DFT results

hybrid DFT (HSE06) predicts that vacancy-assisted diffusion of substitutional Te on Si sites in 3C-SiC (path: the lowest for long-range travel, charge +1) (remark: a rival form or path lies close; not checked against measurements) has a migration volume (positive if pressure raises the barrier) of 13.1 Å³, a slope of the migration barrier with tensile biaxial strain in the (001) plane (minimum over orientations) of -377 meV/%, a slope of the migration barrier with tensile biaxial strain in the (001) plane (maximum over orientations) of -106 meV/%, a slope of the migration barrier with tensile strain under uniaxial stress along [110] (minimum over orientations) of -199 meV/% and a slope of the migration barrier with tensile strain under uniaxial stress along [110] (maximum over orientations) of 11 meV/%.

DFT (r2SCAN) predicts that Au interstitial migration in cubic Y$_2$O$_3$ (Ia-3, cubic) (path: the lowest for long-range travel, charge -1) (remark: a rival form or path lies close; not checked against measurements) has a migration volume (positive if pressure raises the barrier) of -2.7 Å³, a slope of the migration barrier with tensile biaxial strain in the (001) plane (minimum over orientations) of -37 meV/%, a slope of the migration barrier with tensile biaxial strain in the (001) plane (maximum over orientations) of 142 meV/%, a slope of the migration barrier with tensile strain under uniaxial stress along [110] (minimum over orientations) of -67 meV/% and a slope of the migration barrier with tensile strain under uniaxial stress along [110] (maximum over orientations) of 87 meV/%.

hybrid DFT (HSE06) predicts that Ga migration by the interstitial mechanism in CaF2 (Fm-3m) (path: the lowest for long-range travel, charge +1) (remark: a rival form or path lies close; not checked against measurements) has a migration volume (positive if pressure raises the barrier) of 11.8 Å³, a slope of the migration barrier with tensile biaxial strain in the (001) plane (minimum over orientations) of -121 meV/%, a slope of the migration barrier with tensile biaxial strain in the (001) plane (maximum over orientations) of -61 meV/%, a slope of the migration barrier with tensile strain under uniaxial stress along [110] (minimum over orientations) of -69 meV/% and a slope of the migration barrier with tensile strain under uniaxial stress along [110] (maximum over orientations) of 28 meV/%.

DFT (PBEsol) predicts that vacancy-assisted diffusion of substitutional Ni on Ta sites in θ-TaN (P-6m2, hexagonal) (path: the lowest for long-range travel within one plane) (remark: a rival form or path lies close; not checked against measurements) has a migration volume (positive if pressure raises the barrier) of 1.3 Å³, a slope of the migration barrier with tensile biaxial strain in the (001) plane of -192 meV/%, a slope of the migration barrier with tensile strain under uniaxial stress along [100] (minimum over orientations) of -115 meV/% and a slope of the migration barrier with tensile strain under uniaxial stress along [100] (maximum over orientations) of 26 meV/%.